Calculated properties

crystal; case; functional; remark; quadrupole coupling C_Q of ²H [MHz]; field-gradient asymmetry η
InGaZnO4 (amorphous, low density, 4.75 g/cm³); "H atom (of a hydroxyl; nearest O at 0.966 and 2.39 Å; its O has Zn at 2.00 Å (which has 3 O), In at 2.20 Å (5 O), In at 2.36 Å (6 O)) at interstitial H (charge -1; as a hydroxyl; nearest metals Zn at 2.4 Å, In at 2.7 Å, In at 2.8 Å, Zn at 2.9 Å and In at 2.9 Å)"; HSE06 on r2SCAN geometries; "such values missed their lab check, which had only other elements; a learned potential made the glass; metals trap two of the electrons, and in HSE06 such forms are almost never as stable as charge +1; includes a lasting rearrangement of the glass"; 0.306; 0.02